DFT results

| Crystal | System | Theory | Remark | Activation barrier from the adsorbed reactant [eV] | Energy of the transition state relative to the gas-phase reactant [eV] |
|---|---|---|---|---|---|
| reaction Rh(acac)(cod)* → Rh(cyclo[CCH2CH2CHCHCH2CH2CH])(acac)* + H* on Rh(100) | acac: acetylacetonate, cod: 1,5-cyclooctadiene | rev-vdW-DF2 | this method missed its lab check | 0.10 | -3.16 |